DFT results

With PBE, we obtain for As2 Ga1 Hg1 Zn1 (space group P2/m, No. 10) a Hg-site bond length averaged over the 8 nearest neighbours of 3.302 Å.